hybrid DFT (HSE06) run on interstitial O in amorphous InGaZnO4 of low density (5.53 g/cm³), at a site where it rests at charge 0 as a peroxide ion, with O bonded to Zn at 2.09 Å, In at 2.12 Å, and O bonded to Zn at 2.14 Å, In at 2.15 Å (remark: a learned potential made the glass; not checked against measurements, and a related check on crystals missed; one site in one model) finished: (0/2−) CTL above the VBM = 1.11 eV
ωB97M-V//ωB97X-D3(BJ) run on gas-phase ion-pair formation e⁻ + GaMe2(O2CH) → GaMe2⁺ + O2CH⁻ + e⁻ (remark: not checked against measurements) finished: minimum energy thermochemically required for the reaction at 0 K = 7.51 eV
DFT (r2SCAN) run on Ta (Im-3m), under a constant hydrostatic pressure of 8 GPa, in shear on (112) along [-1-11], other stresses relaxed, stress and strain counted from the hydrostatic state finished: ε⊥ (normal to the slip plane) at shear strain γ = 1.4% = 0.1 %, ε⊥ (normal to the slip plane) at shear strain γ = 3.5% = 0.3 %, ε⊥ (normal to the slip plane) at shear strain γ = 7% = 0.5 %, ε⊥ (normal to the slip plane) at shear strain γ = 10.5% = 0.7 %, ε⊥ (normal to the slip plane) at shear strain γ = 14% = 0.7 %
hybrid DFT (HSE06) run on zinc telluride (F-43m, no. 216), Sb-for-Zn substitution (remark: spin-orbit coupling matters here, and is left out) finished: (1+/0) CTL above the VBM = 1.33 eV, (1+/0) CTL below the CBM = 0.99 eV, (0/1−) CTL above the VBM = 1.72 eV, (0/1−) CTL below the CBM = 0.60 eV
DD-r2SCAN run on wurtzite aluminum nitride (P63mc, no. 186), Ti-for-Al substitution neighboring H at an interstitial site, in its lowest form at each charge (remark: not checked against measurements) finished: Ω_rel at q = 0 = 5.6 Å³, dE_f/dε for biaxial strain in the (001) plane, tension positive, q = 0 = -99 meV/%, dE_f/dε for uniaxial stress ∥ [100] (ε > 0 in tension, q = 0, min. over orientations) = -39 meV/%, strain derivative of the defect formation energy for uniaxial stress along [100] (tensile strain positive), charge state 0, maximum over defect orientations = -27 meV/%
RPBE//rev-vdW-DF2 run on the reaction MoCl2* → MoCl* + Cl* on Mo(110) finished: transition-state energy relative to the adsorbed reactant = 0.49 eV
r2SCAN+rVV10 run on ZnMe2 adsorbed on hydroxylated α-Al2O3(0001), with 15.3 bridging OH per nm², coverage 0.73 per nm², intact finished: adsorbate charge state from Bader charge analysis (net charge, electron gain negative) = -0.02 e, vacuum level shift upon adsorption = 0.49 eV
r2SCAN ΔSCF on r2SCAN+rVV10 geometries run on adsorbate-free Ru(0001), Ta atom (bonded to 5 F, and to Ru of the surface) of intact adsorbed TaF5, coverage 0.99 per nm² (remark: its lab check passed, but had no case like this; its calibration, in a metal, may not carry over; less sure for a transition metal in a compound) finished: Ta 4f7/2 core-level binding energy (CLBE, Fermi-level reference, aligned to one measured peak) = 25.76 eV